Sc2RhZn (space group No. 123) by HSE06 (remark: without LO-TO splitting) => highest phonon wavenumber at q = 0 (without LO–TO splitting) 273 cm⁻¹
NbSe2 (space group P42/mnm), at 2.5 GPa by SevenNet-0 (machine-learned potential) (remark: without LO-TO splitting) => highest phonon wavenumber at q = 0 (without LO–TO splitting) 267 cm⁻¹
CuV2O6 (space group No. 2), +1% uniaxial deformation along [001], cell otherwise fixed by HSE06 (remark: without LO-TO splitting) => highest phonon wavenumber at q = 0 (without LO–TO splitting) 1041 cm⁻¹
Cs3SeO4F (space group No. 215) by HSE06 (remark: doubtful: two programs disagree under PBEsol; without LO-TO splitting) => highest phonon wavenumber at q = 0 (without LO–TO splitting) 877 cm⁻¹